DFT results

optB88-vdW//rev-vdW-DF2 run on reaction Ru(CH3C(CH)CHC(CH2)CH3)(EtCp)* → Ru(EtCp)* + CH3C(CH)CHC(CH2)CH3* on Ru(10-15) (remark: the same calculation in rev-vdW-DF2 missed its lab check; no saddle, as the path falls straight to the products) finished: proposed-path barrier height above the adsorbed initial state = 1.21 eV
r2SCAN+rVV10//rev-vdW-DF2 run on surface reaction MoO((CH₃)₃CN)(ads) → MoO(ads) + (CH₃)₃CN(ads) on Mo(110) (remark: the same calculation in rev-vdW-DF2 missed its lab check; a ligand is bound by another atom than usual; no saddle, and the path may rise further) finished: proposed-path barrier height above the adsorbed initial state = 0.42 eV